DFT results

## 3-layer stack of GaSe in AbbA CaaC AccA stacking, anion positions in capital letters, lowest atomic plane first
optB86b-vdW results
remark: not checked against measurements
valence band maximum relative to the vacuum above: -5.483 eV
conduction band minimum relative to the vacuum above: -4.238 eV

## 4-layer stack of H-MoTe2 in AbA CaC AbA BaB stacking, anion positions in capital letters, lowest atomic plane first
LDA results
remark: not checked against measurements
valence band maximum relative to the vacuum above: -5.004 eV
conduction band minimum relative to the vacuum above: -4.237 eV

## antiparallel bilayer of WSi2N4 on MoSi2N4 in AbBcBbA CbBaBbC stacking, stacking sequence read from the bottom up, capital letters denote anions, lattice-matched by strain
optB86b-vdW results
remark: not checked against measurements
valence band maximum relative to the vacuum above: -5.325 eV
conduction band minimum relative to the vacuum above: -3.801 eV

## monolayer of MoS2 atop a polar Al2Se3 monolayer isostructural with α-In2Se3, 2×2 on √3×√3 R30°, polar layer lattice-matched by strain and polarized away from MoS2, contact on its octahedral side
optB86b-vdW results
remark: not checked against measurements
valence band maximum relative to the vacuum above: -6.119 eV
conduction band minimum relative to the vacuum above: -4.964 eV

## 5-layer stack of MoS2 in AbA BcB CaC AcA CaC stacking, anion positions in capital letters, lowest atomic plane first
rev-vdW-DF2 results
remark: not checked against measurements
valence band maximum relative to the vacuum above: -5.557 eV
conduction band minimum relative to the vacuum above: -4.621 eV

## a 5-layer stack of WSe2 in AbA CaC AbA CaC AbA stacking, sites lettered from the bottom, anions in capitals
HSE06 on r2SCAN+rVV10 geometries results
remark: not checked against measurements
valence band maximum relative to the vacuum above (at Γ): -5.261 eV
share of the valence band maximum on layer 1 from the bottom: 5 %
share of the valence band maximum on layer 2 from the bottom: 25 %
share of the valence band maximum on layer 3 from the bottom: 40 %
share of the valence band maximum on layer 4 from the bottom: 25 %
share of the valence band maximum on layer 5 from the bottom: 5 %

## monolayer MoSSe (Se-Mo-S from bottom to top) on monolayer MoSe2 with AbA CbC stacking, stacking sequence read from the bottom up, capital letters denote anions, lattice-matched by strain
HSE06 on r2SCAN+rVV10 geometries results
remark: not checked against measurements
valence band maximum relative to the vacuum above (at Γ): -6.309 eV
share of the valence band maximum on layer 1 from the bottom: 19 %
share of the valence band maximum on layer 2 from the bottom: 81 %
conduction band minimum relative to the vacuum above (at K): -4.582 eV
share of the conduction band minimum on layer 1 from the bottom: 0.00 %
share of the conduction band minimum on layer 2 from the bottom: 100 %

## 3-layer stack of MoSi2N4 in AbBcBbA CaAbAaC AcCbCcA stacking, anion positions in capital letters, lowest atomic plane first
HSE06 on r2SCAN+rVV10 geometries results
remark: not checked against measurements
valence band maximum relative to the vacuum above (at Γ): -5.816 eV
share of the valence band maximum on layer 1 from the bottom: 3 %
share of the valence band maximum on layer 2 from the bottom: 58 %
share of the valence band maximum on layer 3 from the bottom: 39 %
conduction band minimum relative to the vacuum above (at K): -3.618 eV
share of the conduction band minimum on layer 1 from the bottom: 100 %

## AbbA BcA-stacked parallel CdBr2-on-InSe heterobilayer, stacking sequence read from the bottom up, capital letters denote anions, lattice-matched by strain
r2SCAN+rVV10 results
remark: not checked against measurements
valence band maximum relative to the vacuum above (at 0.26 of the way from Γ to K): -6.172 eV
share of the valence band maximum on layer 1 from the bottom: 95 %
share of the valence band maximum on layer 2 from the bottom: 5 %
conduction band minimum relative to the vacuum above (at Γ): -4.174 eV
share of the conduction band minimum on layer 1 from the bottom: 80 %
share of the conduction band minimum on layer 2 from the bottom: 20 %

## bilayer van der Waals heterostructure of SnS2 on HfS2 in the antiparallel AbC BaC configuration, stacking sequence read from the bottom up, capital letters denote anions, lattice-matched by strain
r2SCAN+rVV10 results
remark: not checked against measurements
valence band maximum relative to the vacuum above (at Γ): -6.785 eV
share of the valence band maximum on layer 1 from the bottom: 99 %
share of the valence band maximum on layer 2 from the bottom: 1 %
conduction band minimum relative to the vacuum above (at M): -5.255 eV
share of the conduction band minimum on layer 1 from the bottom: 52 %
share of the conduction band minimum on layer 2 from the bottom: 48 %

## 3-layer stack of α-In2Se3 (fourfold side down) in AbBcA BcCaB CaAbC stacking, anion positions in capital letters, lowest atomic plane first
optB86b-vdW results
remark: not checked against measurements; rough, as the gap is nearly or fully closed
valence band maximum relative to the vacuum above: -6.443 eV
conduction band minimum relative to the vacuum above: -6.520 eV

## SnS-type phase of monolayer SnS, uniaxial strain ε = +2% (armchair), other in-plane axis fixed, optimized from a polar initial guess
LDA results
remark: not checked against measurements
valence band maximum relative to the vacuum above: -4.653 eV
conduction band minimum relative to the vacuum above: -3.458 eV